Crystal & Symmetry & System & Theory & Remark & Result & experimental value \\
\hline
Sr3Fe2SnS9 & P-3m1 & - & DFT (PBEsol) & - & D$_{calc}$ 4.177 g cm⁻³; mean nearest-neighbor separation 2.479 Å; a-axis length 6.680 Å; lattice parameter c 8.041 Å; S-site bond length averaged over the 2 nearest neighbours 2.355 Å & - \\
Sc$_{2}$Ti$_{2}$BiSb & Cmcm & - & DFT (PBEsol) & - & E$_{form}$ -0.6 eV per atom & - \\
Mg$_{2}$Hg$_{3}$Se$_{5}$ & I-4m2 & - & PET-MAD-S 1.6 (machine-learned potential) & - & elastic constant C$_{44}$ 22.32 GPa; VRH Poisson's ratio 0.355; polycrystalline P-wave velocity 3.297 km/s; transverse acoustic velocity v$_{T}$ in polycrystalline form 1.564 km/s; Debye temperature Θ$_{D}$ from the average sound velocity 171.8 K & - \\
Lu$_{3}$RuGa$_{2}$Zn$_{3}$ & P-62m & with the lattice vectors of Sc$_{3}$RuGa$_{2}$Zn$_{3}$ & DFT-LDA & - & calculated E$_{gap}$ 0.0 eV & - \\
MgAg2MnO4 & P2/m & - & MACE-MPA-0 (machine-learned potential) & - & compression modulus 118 GPa & - \\
CsUO$_{3}$Br & P2$_{1}$/m & +2% uniaxial strain parallel to [010] & DFT (r2SCAN) & without LO-TO splitting & highest-frequency Γ mode without LO–TO splitting 843 cm-1 & - \\
27H-silicon carbide & - & +0.5% uniaxial strain parallel to [11-20] & DD-RSH-CAM & - & calculated minimum direct band gap 4.272 eV & unstrained SiC (cubic, F-43m): smallest direct gap 6.0 eV (300 K) \\
KMoOsO$_{6}$ & P312 & - & SCAN & - & volume per atom 15 Å³/atom & - \\
FeSn$_{4}$ & P4/mcc & under biaxial strain of +0.5% in the (001) plane & DFT (PBEsol) & - & DOS within ~0.2 eV of E$_{F}$ 0.457 states/eV per atom; elastic strain energy 0.425 meV atom⁻¹; average in-plane normal stress (+ tensile, − compressive) 0.501 GPa & - \\
Pd$_{5}$Ag$_{2}$Cu$_{2}$Sn$_{3}$ & Imm2 & +2.4% uniaxial strain parallel to [001] & HISS & - & DOS within ~0.4 eV of E$_{F}$ 0.272 states/eV per atom & - \\
Cu$_{3}$Ag$_{2}$Zn & Cmmm & with the lattice vectors of Au$_{3}$Ag$_{2}$Zn & DFT (r2SCAN) & - & DOS within ~0.4 eV of E$_{F}$ 0.312 states/eV per atom & - \\
MgPSe$_{3}$ & R-3 & - & DFT-LDA & - & electron band mass 0.58 mₑ & - \\
SrZrIrAl & F-43m & - & hybrid DFT (HSE06) & - & calculated E$_{gap}$ 1.2 eV & - \\
SrBiFeSnO$_{6}$ & R3 & - & TASK & not the ground state; doubtful & reciprocal of the direction-averaged inverse hole effective mass 1.306 mₑ & - \\
HgPbSe2 & P-4m2 & - & DFT (PBEsol) & - & D$_{calc}$ 7.000 g cm⁻³; mean nearest-neighbor separation 2.768 Å; a-axis length 4.481 Å; lattice parameter c 13.37 Å; Pb-site bond length averaged over the 4 nearest neighbours 2.922 Å & - \\
MgY & Pm-3m & with the lattice vectors of MgLa & HSE12+SOC & - & elastic constant C$_{44}$ 36.91 GPa; polycrystalline P-wave velocity 4.385 km/s; transverse acoustic velocity v$_{T}$ in polycrystalline form 2.776 km/s; Debye temperature Θ$_{D}$ from the average sound velocity 286.6 K & unstrained MgY (Pm-3m): C44 39 GPa \\